Calculated properties

MgPo<sub>4</sub>Zn<sub>3</sub> (P-43m) | HSE | density 6.596 g/cm³ | mean distance to the nearest neighbour 2.774 Å | lattice constant a 6.431 Å | mean distance from the Zn site to its 4 nearest neighbours 2.762 Å
In2GaBN4 (I-42m) | r²SCAN | density 6.581 g/cm³ | mean distance to the nearest neighbour 1.802 Å | lattice constant a 4.472 Å | lattice constant c 9.242 Å | mean distance from the N site to its first shell of neighbours 1.628 Å
FeMnSi<sub>2</sub>Y (F222), F222 order | GGA-PBEsol | density 5.729 g/cm³ | mean distance to the nearest neighbour 2.426 Å | lattice constant a 5.431 Å | lattice constant b 9.994 Å | lattice constant c 16.39 Å
BeSSe<sub>3</sub>Zn<sub>3</sub> (Cm) | r²SCAN | density 4.802 g/cm³ | mean distance to the nearest neighbour 2.296 Å | lattice constant a 12.83 Å | lattice constant b 3.869 Å | lattice constant c 6.700 Å | β of the conventional cell 99.63 °
TaRu3 (Pm-3m) | r²SCAN | density 13.85 g/cm³ | mean distance to the nearest neighbour 2.738 Å | lattice constant a 3.872 Å | mean distance from the Ta site to its 12 nearest neighbours 2.738 Å
Br<sub>6</sub>InSc (Fm-3m) | HSE | density 3.533 g/cm³ | mean distance to the nearest neighbour 2.646 Å | lattice constant a 10.63 Å | mean distance from the In site to its 6 nearest neighbours 2.674 Å
FK<sub>3</sub>O<sub>4</sub>Se (P-43m) | HSE | density 2.692 g/cm³ | mean distance to the nearest neighbour 2.143 Å | lattice constant a 5.564 Å
La5P4Sb (Immm) | r²SCAN | density 5.322 g/cm³ | mean distance to the nearest neighbour 3.031 Å | lattice constant a 4.341 Å | lattice constant b 6.191 Å | lattice constant c 21.83 Å | mean distance from the P site to its 6 nearest neighbours 3.063 Å
AgCu2PO4 (I-42m) | r²SCAN | density 5.827 g/cm³ | mean distance to the nearest neighbour 1.796 Å | lattice constant a 5.030 Å | lattice constant c 7.434 Å | mean distance from the O site to its 4 nearest neighbours 2.047 Å
copper(I) dicyanamide (Pnma) | r²SCAN | density 2.635 g/cm³ | mean distance to the nearest neighbour 1.296 Å | lattice constant a 15.33 Å | lattice constant b 3.482 Å | lattice constant c 6.120 Å | mean distance from the Cu site to its 2 nearest neighbours 1.809 Å
CS2 (Pa-3) | HSE06+D3 | density 1.372 g/cm³ | mean distance to the nearest neighbour 1.542 Å | lattice constant a 7.169 Å | mean distance from the S site to its first shell of neighbours 1.542 Å; vs experiment: CS2 (phase not stated): density 1.5539 g/cm³ (157.5 K)
LaGe (P63/mmc), started as NiAs type | r²SCAN | density 5.668 g/cm³ | mean distance to the nearest neighbour 3.152 Å | lattice constant a 4.259 Å | lattice constant c 7.889 Å | shortest distance from La to another atom 3.152 Å
Co<sub>7</sub>Fe (Fm-3m), +1% biaxial strain in the (001) plane | GGA-PBEsol | density 9.202 g/cm³ | mean distance to the nearest neighbour 2.454 Å | shortest distance from Fe to its first shell of neighbours 2.454 Å | longest distance from Fe to its first shell of neighbours 2.481 Å | strain normal to the (001) plane -1.241 %
CoFe<sub>6</sub>IrTi<sub>8</sub> (I4/mmm) | r²SCAN (remark: doubtful) | density 7.538 g/cm³ | mean distance to the nearest neighbour 2.567 Å | lattice constant a 4.222 Å | lattice constant c 23.95 Å | mean distance from the Co site to its 14 nearest neighbours 2.790 Å
Cl<sub>6</sub>CuNa<sub>2</sub>Sn (R3) | GGA-PBEsol | density 3.127 g/cm³ | mean distance to the nearest neighbour 2.536 Å | lattice constant a 6.746 Å | lattice constant c 17.82 Å | mean distance from the Cu site to its 6 nearest neighbours 2.450 Å
teepleite (BClH<sub>4</sub>Na<sub>2</sub>O<sub>4</sub>) | GGA-PBEsol | density 2.136 g/cm³ | mean distance to the nearest neighbour 1.368 Å | lattice constant a 7.220 Å | lattice constant c 4.779 Å | mean distance from the B site to its 4 nearest neighbours 1.486 Å; vs experiment: density 2.08 g/cm³ (teepleite), a = 7.26, c = 4.85 Å (teepleite)